DFT results

* thermal ALD growth of rhodium on Rh(111) using Rh(acac)(CO)₂–HI–H₂ cycles, doses: 10 Pa for 2 s then 100 Pa for 10 s then 100 Pa for 10 s, with 5 s purges, acac: acetylacetonate: a mean-field microkinetic model on RPBE//rev-vdW-DF2 (worse than guessing on published processes) (remark: this model missed its lab check; the model has no sink for the precursor's carbon, so any that stays limits growth; saturation is unsure, as dense layers rebuild the surface; self-limited growth, with solid C favoured) net growth per cycle (GPC) of Rh at 200 °C 0.22 atoms/nm², net growth per cycle (GPC) of Rh at 300 °C 0.56 atoms/nm², net growth per cycle (GPC) of Rh at 400 °C 0.69 atoms/nm²